| Crystal | Space group | System | Theory | Remark | Magnetic moment per atom [μB/atom] | measured |
|---|---|---|---|---|---|---|
| MnFePt2Ni4 intermetallic | Pmm2 | - | r²SCAN-L | - | 1.27 | - |
| Ba2LaCoO6 | Fm-3m | - | vdW-DF2 | - | 0.20 | - |
| YFe2O6 | P-31m | - | LDA | - | 0.55 | - |
| Fe5Pd | P-3m1 | - | r2SCAN | - | 2.40 | - |
| CrHfCN | Imma | - | GAM | - | 0.67 | - |
| CoIn4Cu5 | P3m1 | on the lattice of CoAg4Cu5 | SOGGA | - | 0.11 | - |
| Pt4NiGa intermetallic | Cmmm | in the ferromagnetic phase | r2SCAN | - | 0.21 | - |
| Pt7Ni intermetallic | Fm-3m | - | mBEEF | - | 0.30 | - |
| FeCo3Ni2 intermetallic | Cmmm | - | PBEsol | - | 1.44 | - |
| MgV5O12 | C2 | +2% uniaxial strain along [100] | r2SCAN | - | 0.17 | - |
| thulium manganese germanide TmMn2Ge2 | I4/mmm | +3% equibiaxial strain in (110) | rMS-RPBEl | - | 1.22 | - |
| gadolinium titanium oxide GdTiO3 | P6_3/mmc | - | mTASK | doubtful | 1.20 | GdTiO3 (phase not stated): saturation moment per atom = 1.2 μB (4.2 K, saturation at 6.0 T, magnetization) |